DFT results

atomistic model 3 of SiO₂ on the (001) surface of silicon, interstitial H (charge +1; 8.3 Å into the Si from the interface; nearest its centre are H at 0.0 Å, Si at 1.6 Å and Si at 1.6 Å) in a stack
functional: PBEsol on HSE06 geometries
remark: atoms' shifts narrowly missed their lab check; one small model of the interface
initial-state ΔBE(Si 2p) due to the defect (avg. of 2 atoms, 1.6 Å from defect center): 0.94 eV
initial-state contribution to the defect-induced Si 2p binding-energy shift of an atom 2.9 Å from the defect's center: 0.36 eV
initial-state contribution to the defect-induced Si 2p binding-energy shift of an atom 3.0 Å from the defect's center: 0.36 eV
initial-state ΔBE(Si 2p) due to the defect (avg. of 2 atoms, 3.1 Å from defect center): 0.34 eV
initial-state ΔBE(Si 2p) due to the defect (avg. of 2 atoms, 3.2 Å from defect center): 0.39 eV
initial-state ΔBE(Si 2p) due to the defect (avg. of 3 atoms, 3.8 Å from defect center): 0.31 eV